DFT results

formula, symmetry, system, expt., functional, remark, formation energy [eV atom⁻¹]
Sc₈SnGe₃N₂, No. 38, -, -, DFT-LDA, doubtful: it includes the strain energy of another functional's geometry, -1.25
HfZr2CrN4, C2, -, -, GGA-PBEsol, -, -1.52
BiSb₃S₃Te₃, No. 44, -, -, revTPSS, doubtful: it includes the strain energy of another functional's geometry, 0.01
CuV2O6, P-1, -, -, r²SCAN, doubtful: it includes the strain energy of another functional's geometry, -2.15
LiNaBi₂S₄, No. 10, -, -, DFT-LDA, doubtful: it includes the strain energy of another functional's geometry, -0.84
Ni₂Cu, No. 71, -, -, r2SCAN-L, -, 0.04
Y₂ScIrGa₃Sn₂, No. 38, -, -, SevenNet-0 (machine-learned potential), doubtful: it relaxed to a cell whose proportions differ from the given one's by over 8%, -0.70
ZrNb2N, P4/nmm, -, -, DFT-LDA, doubtful: it includes the strain energy of another functional's geometry, -1.05
KLiTlP, No. 160, -, -, PBEsol+D3(BJ), -, -0.38
Ta₂CuCS₂, No. 156, -, -, r²SCAN, -, -0.85
SnS, I4/mmm, -, SnS (Pnma): formation enthalpy = -101.8 kJ/mol (298 K), HSE, doubtful: it includes the strain energy of another functional's geometry, -0.35
GdCo5, P6/mmm, -, -, MACE-MPA-0 (machine-learned potential), not the ground state, -0.09
Cu2CdSiSe4, Ama2, -, -, DFT-LDA, doubtful: it includes the strain energy of another functional's geometry, -0.24
CsSrCaO₆Cl, No. 146, -, -, DFT-LDA, doubtful: it includes the strain energy of another functional's geometry, -1.66
LuNiC₂, No. 129, -, -, HSE, -, -0.28
InBiSe₂, No. 160, R3m order with 55% unlike pairs, -, HSE, doubtful: it includes the strain energy of another functional's geometry, -0.34
BaPbTa2Se6, P4/mmm, -, -, r2SCAN+rVV10, -, -0.91
HgCd2SnS4, Cmmm, -, -, HSE, doubtful: it includes the strain energy of another functional's geometry, -0.37
C₁₂H₃₂N₂S₉, No. 5, -, -, DFT-LDA, doubtful: it includes the strain energy of another functional's geometry, -0.21
ZrGe₅P₈, No. 82, -, -, PET-MAD-S 1.6 (machine-learned potential), -, 0.05
Mg₂Hg₄Se₄TeS, No. 8, -, -, DFT-LDA, doubtful: it includes the strain energy of another functional's geometry, -0.55
RbMnTe₂, No. 119, -, -, PET-OMat-S (machine-learned potential), -, -0.49
Sc₃Sb₂Te, No. 12, C2/m order, -, SCAN+rVV10, doubtful: it includes the strain energy of another functional's geometry, -1.14
V₂FeNi₃, No. 123, -, -, DFT-LDA, -, -0.16
Ca2LaInS4, Imma, Imma order with 62% unlike pairs, -, GGA-PBEsol, -, -1.73
AlB₅N₃As₃, No. 38, -, -, OFR2, doubtful: it includes the strain energy of another functional's geometry, 0.06
ZrTeSe, P1, P1 order with 67% unlike pairs, -, BLYP, doubtful: it includes the strain energy of another functional's geometry, -0.86
HfNb₂MoS₈, No. 44, -, -, r2SCAN+D3(BJ), -, -1.25
Hf₂RhCu₃Al₂, No. 156, -, -, r²SCAN, -, -0.52
YFe, No. 194, -, -, PET-OMat-S (machine-learned potential), -, 0.07
Fe₇Co₂Al₃, No. 12, -, -, GGA-PBEsol, -, -0.25
Ru₂₁B₆Sn₂, No. 225, -, -, GGA-PBEsol, -, -0.07